| Compound | Space group | Functional | Result |
|---|---|---|---|
| titanium aluminum carbide (Ti$_2$AlC) | R-3m, no. 166 | PET-OMat-S (machine-learned potential) | relative energy vs. the P63/mmc polymorph 31.14 meV per atom |
| Hf-Pd-Ir compound Hf$_2$PdIr | Fm-3m, no. 225 | PBEsol | K$_0$ 196 GPa |
| La-Au compound La$_5$Au | P4/mmm, no. 123 | BEEF-vdW | calculated band gap 0.00 eV |
| yttrium scandium indium nitride (Y$_2$Sc$_2$InN$_5$) | R3m, no. 160 | HISS | calculated E$_g$^dir 2.814 eV |